compound; space group; method; remark; result
Sr2Co2As2N; No. 12; r2SCAN; -; resistivity times mean free path along worst axis 62.2 ×10⁻¹⁶ Ω m²
Rb2Ho2NpSe6; No. 12; r2SCAN+rVV10; -; net moment without 4f moments 0.00 μB per formula unit
Nb6P2N; No. 12; r2SCAN; -; "unscreened plasma energy of free electrons 4.11 eV; least unscreened plasma energy over polarisations 3.86 eV; lowest plasmon 20.74 eV; sunlight absorbed by an opaque piece 40 %; daylight through a 10 nm film 18 %; width of hyperbolic range 0.00 eV"
Na2TlGa3I6; No. 12; r2SCAN+rVV10; -; "mean Bader charge (Na) 0.87 e; mean Bader charge (Tl) 0.56 e; mean Bader charge (Ga) 0.57 e; mean Bader charge (I) -0.67 e"
Zr4AuAs; No. 124; r2SCAN; metallic, and in good metals electrons carry most of the heat; "bulk over shear modulus 2.18; longitudinal sound speed 4.91 km/s; transverse sound speed 2.62 km/s; mean sound speed 2.93 km/s; Debye temperature 319 K; minimum lattice thermal conductivity 0.75 W/(m K)"
MgCo; No. 129; r2SCAN; -; formation energy 0.1 eV/atom
Cs2NaSnOF5; I4mm; r2SCAN shifted to the HSE06 gap; -; "refractive index at 589 nm (across c) 1.55; refractive index at 589 nm (along c) 1.58"
Fe3Co5; Fmmm; r2SCAN; -; "unscreened plasma energy of free electrons 7.43 eV; lowest plasmon 6.88 eV; plasmonic quality −ε1/ε2 at 633 nm 0.10; sunlight absorbed by an opaque piece 34 %; daylight through a 10 nm film 24 %; width of hyperbolic range 0.00 eV"
SrUBr6; No. 15; r2SCAN+rVV10 shifted to the HSE06 gap; -; "refractive index at long wavelengths 1.75; electronic permittivity 3.08; refractive index at 589 nm 1.79; birefringence at long wavelengths 0.028; birefringence at 589 nm 0.032; Abbe number 32"
Ca2RuAgN; No. 123; r2SCAN; metallic, and in good metals electrons carry most of the heat; "bulk over shear modulus 1.90; longitudinal sound speed 5.19 km/s; transverse sound speed 2.89 km/s; mean sound speed 3.22 km/s; Debye temperature 358 K; minimum lattice thermal conductivity 0.85 W/(m K)"
MnGa3; No. 136; r2SCAN; -; "elastic constant (C11) 147 GPa; elastic constant (C12) 39.9 GPa; elastic constant (C13) 59.4 GPa; elastic constant (C33) 118 GPa; elastic constant (C44) 73.9 GPa; elastic constant (C66) 73.8 GPa"
CsAgIn2Cl8; R-3; r2SCAN+rVV10; -; "energy above hull 54 meV/atom; cohesive energy 3.11 eV/atom; density 3.65 g/cm³"
ordered SnSe0.25S0.75; No. 31; r2SCAN+rVV10; -; "hole density of states mass 1.2 m_e; effective density of valence states at 300 K 3.4e+19 per cm³; distance to the next valence band 0.21 eV"
dibarium germanate (Ba2GeO4); No. 14; r2SCAN; -; "electrons per atom (filled shells, O 2p) 5.2; band centre from the valence band top (filled shells, O 2p) -1.23 eV"
C9H6BrNO; No. 14; r2SCAN+rVV10; -; "mean Bader basin volume (C) 10.3 Å³; mean Bader basin volume (H) 6.1 Å³; mean Bader basin volume (O) 13.1 Å³; mean Bader basin volume (N) 15.2 Å³; mean Bader basin volume (Br) 36.9 Å³"
CeHg2F8; No. 121; r2SCAN; -; theoretical least direct gap with spin-orbit coupling 1.85 eV